Simulation summary

GaN (F-43m), under uniaxial tension along [111], all other stress components relaxed
functional: PBEsol
remark: the same calculation in r2SCAN missed its lab check
tensile σ_ideal (first true-stress peak): 33.6 GPa

ZrN (Fm-3m), tensile axis [100], superimposed isotropic tension held at 2 GPa, remaining stresses relaxed, with the hydrostatically expanded crystal as the stress and strain reference
functional: r2SCAN
remark: not checked against measurements; in r2SCAN an instability sets in before the peak
tensile σ_ideal (first true-stress peak): 28.5 GPa
engineering strain at the peak of the tensile stress–strain curve: 12.5 %